| Formula | Case | Theory | Remark | Share of the named motion in the band [%] |
|---|---|---|---|---|
| (2×1) Si(001) with H termination everywhere else | band of the antisymmetric deformation of GeH3 bonded to Ge (mixed with the antisymmetric deformation of GeH3 bonded to Si; 2 modes per cell) at the reacting site after the step Ge2H6(g) → GeH3* + GeH3* (at the two atoms of one dimer (bare Si and bare Ge)), in-plane cell area of 2.4 nm² | r2SCAN+rVV10 | the product may have lower forms | 56 |
| adsorbate-free Ru(0001) | band of the rock of CH3 bonded to N (the lower in wavenumber of 2 such; one mode per cell) at the reacting site after the step NMe2* → MeN=CH2* + H* (earlier: NMe2 is adsorbed alone), in-plane cell area of 1.0 nm² | r2SCAN+rVV10 | the product may have lower forms | 76 |
| hydroxylated α-cristobalite SiO2(101) (single silanols, 4.9 OH/nm²) | band of the rock of CH3 bonded to Si (the highest in wavenumber of 3 such; 3 modes per cell) at the reacting site before the step O-SiMe3* + Sn(NMe2)4 → O-Sn(NMe2)3* + SiMe3(NMe2) (earlier: SiMe3(NMe2) binds at O-H and loses NMe2 as HNMe2), in-plane cell area of 1.6 nm² | r2SCAN+rVV10 | - | 68 |